Simulation summary

Within GGA-PBEsol, ordered GaP0.25As0.5Sb0.25 in Pmm2 is found to have an atomic volume of 23 A^3/atom.